Computed values

| crystal | space group | case | theory | remark | ΔE_sub [eV] |
|---|---|---|---|---|---|
| HfSnO₄ (hafnium tin oxide) | #119 | In dopant on a Hf site, 1 in 5 | SevenNet-0 (machine-learned potential) | - | 7.14 |
| Y-Pd-Ag compound Y₃PdAg₂ | #164 | Li dopant on a Pd site, 1 in 6 | PET-OMAD-S (machine-learned potential) | - | 1.74 |
| Pd-Al compound Pd₅Al₃ | #55 | Au dopant on a Pd site (next to 5 Al and 7 Pd), 1 in 20 | HSE06 | - | 1.04 |
| Y₃GaO (yttrium gallium oxide) | #63 | Si dopant on a Ga site, 1 in 6 | PBEsol | - | -0.33 |
| AgC₄N₃ (silver(I) tricyanomethanide) | #46 | Au dopant on an Ag site, 1 in 6 | OFR2 | doubtful: it includes the strain energy of another functional's geometry | 0.56 |
| CdZn₂SSe₂ | #119 | Bi dopant on a Se site, 1 in 10 | HSE06 | doubtful: it includes the strain energy of another functional's geometry | 3.04 |
| stannite-type Cu₂HgGeS₄ | - | vanadium dopant on a Hg site, 1 in 5 | r2SCAN+D3(BJ)-ATM | doubtful: the run may have ended in a false, metastable or unconverged electronic or spin state | -0.95 |
| Ti₅Ge₃ (titanium germanide) | #193 | Ru dopant on a Ge site, 1 in 12 | r2SCAN | - | 1.53 |